Calculated properties

Q: What does r2SCAN give for hexagonal Y3CoPd2Sn3 (space group P-62m)?
A: The calculated band gap is 0.0 eV.

Q: What does r2SCAN+rVV10 give for Mn3Cr2S6 (space group C2/m)?
A: The formation energy is -1.0 eV per atom.